DFT results

We ran r2SCAN+U on trigonal NiInPuO6 [P-31c, #163] and found that its electrons per atom (filled shells, Pu 6d) is 1.6, its band centre from the valence band top (filled shells, Pu 6d) is -3.88 eV, its electrons per atom (filled shells, Pu 5f) is 4.7, its band centre from the valence band top (filled shells, Pu 5f) is -2.08 eV, its electrons per atom (filled shells, O 2p) is 4.6 and its band centre from the valence band top (filled shells, O 2p) is -2.50 eV.
When MgCuAu6 [P4/mmm] is calculated with r2SCAN, the electrons per atom (filled shells, Cu 3d) is 9.8, the band centre from the Fermi level (filled shells, Cu 3d) is -2.30 eV, the electrons per atom (filled shells, Au 5d) is 9.8 and the band centre from the Fermi level (filled shells, Au 5d) is -4.79 eV.
When CuReF6 [P-1] is calculated with r2SCAN, the electrons per atom (filled shells, Cu 3d) is 9.3, the band centre from the valence band top (filled shells, Cu 3d) is -2.09 eV, the electrons per atom (filled shells, Re 5d) is 4.3, the band centre from the valence band top (filled shells, Re 5d) is -3.82 eV, the electrons per atom (filled shells, F 2p) is 5.6 and the band centre from the valence band top (filled shells, F 2p) is -5.53 eV.
When triclinic Ac2AgPuO8 [P-1, #2] is calculated with r2SCAN, the electrons per atom (filled shells, Ag 4d) is 9.0, the band centre from the valence band top (filled shells, Ag 4d) is -3.96 eV, the electrons per atom (filled shells, Ac 6d) is 1.0, the band centre from the valence band top (filled shells, Ac 6d) is -2.38 eV, the electrons per atom (filled shells, Ac 5f) is 0.4 and the band centre from the valence band top (filled shells, Ac 5f) is -1.80 eV.
We ran r2SCAN+rVV10 on orthorhombic Y4BBr6 [Pbam, #55] and found that its electrons per atom (filled shells, Y 4d) is 1.8, its band centre from the Fermi level (filled shells, Y 4d) is -3.36 eV, its electrons per atom (filled shells, B 2p) is 2.7, its band centre from the Fermi level (filled shells, B 2p) is -1.41 eV, its electrons per atom (filled shells, Br 4p) is 5.3 and its band centre from the Fermi level (filled shells, Br 4p) is -5.07 eV.
We ran r2SCAN+rVV10 on orthorhombic BaGdAuSe2S [Cmcm, #63] and found that its electrons per atom (filled shells, Ba 5p) is 6.0, its band centre from the valence band top (filled shells, Ba 5p) is -12.92 eV, its electrons per atom (filled shells, Gd 5d) is 1.9, its electrons per atom (filled shells, Gd 4f) is 7.1, its band centre from the valence band top (filled shells, Gd 4f) is -4.97 eV and its electrons per atom (filled shells, Au 5d) is 9.6.
We ran r2SCAN on rhombohedral MgPt4CuAl2 [R-3m, #166] and found that its electrons per atom (filled shells, Pt 5d) is 9.2, its band centre from the Fermi level (filled shells, Pt 5d) is -3.94 eV, its electrons per atom (filled shells, Cu 3d) is 9.7, its band centre from the Fermi level (filled shells, Cu 3d) is -2.73 eV, its electrons per atom (filled shells, Al 3p) is 2.4 and its band centre from the Fermi level (filled shells, Al 3p) is -4.70 eV.
When orthorhombic Sr2Mn2O5 [Pbam, #55] is calculated with r2SCAN+U, the electrons per atom (filled shells, Mn 3d) is 5.0, the band centre from the valence band top (filled shells, Mn 3d) is -3.40 eV, the electrons per atom (filled shells, O 2p) is 5.2 and the band centre from the valence band top (filled shells, O 2p) is -2.51 eV.
We ran r2SCAN on orthorhombic Mn6Co5Ge [Cmmm, #65] and found that its electrons per atom (filled shells, Ge 4p) is 3.4 and its band centre from the Fermi level (filled shells, Ge 4p) is -4.20 eV.
When tetragonal AlMoO(PO4)2 [P4/ncc, #130] is calculated with r2SCAN+U, the electrons per atom (filled shells, Al 3p) is 0.7, the band centre from the valence band top (filled shells, Al 3p) is -5.66 eV, the electrons per atom (filled shells, Mo 4d) is 3.5, the band centre from the valence band top (filled shells, Mo 4d) is -4.37 eV, the electrons per atom (filled shells, P 3p) is 1.0 and the band centre from the valence band top (filled shells, P 3p) is -6.22 eV.
We ran r2SCAN on monoclinic La8AuSn2 [C2/m, #12] and found that its electrons per atom (filled shells, Sn 5s) is 1.3, its band centre from the Fermi level (filled shells, Sn 5s) is -7.22 eV, its electrons per atom (filled shells, Sn 5p) is 2.8 and its band centre from the Fermi level (filled shells, Sn 5p) is -2.00 eV.
We ran r2SCAN on Hf6SnBi [Pm-3] and found that its electrons per atom (filled shells, Bi 6s) is 1.5, its band centre from the Fermi level (filled shells, Bi 6s) is -12.19 eV, its electrons per atom (filled shells, Bi 6p) is 3.5 and its band centre from the Fermi level (filled shells, Bi 6p) is -4.10 eV.